Compound, Symmetry, Case, Functional, Mean density of states in a window of roughly ±0.2 eV centred on EF [states/eV per atom]
PdZr6Te2(10-10) surface, No. 189, 13.3-Å-thick slab, HISS, 0.721